Computed values

Rh(cycloocta-1,5-diene)(C5H5)_ads → Rh(cyclo[CH$_2$CH$_2$CHCHCH$_2$CHCHCH])(C5H5)_ads + H_ads on the (100) facet of rhodium, cod: 1,5-cyclooctadiene; r²SCAN+rVV10//rev-vdW-DF2 (remark: this method puts whole depositions too far uphill; an adsorbate's ring lies on the surface, and has nearly left its metal); energy change of the surface reaction, each species adsorbed on its own -2.11 eV
clean monoclinic HfO$_2$(001) surface, Si atom (in C6H16NSi; bonded to 2 H and N, and to O of the surface) of reacted SiH3(NiPr2) (split into C6H16NSi (on Hf and O) and H (on Hf)), adsorbate coverage of 0.95 per nm²; PBEsol ΔSCF on r²SCAN+rVV10 geometries (remark: its lab check passed, but had no case like this; the surface is metastable, as it has a lower form; other products may be lower); E$_B$(Si 2p3/2) (adsorbate-free surface E$_{vac}$ = 0, calibrated to one experimental line) 107.02 eV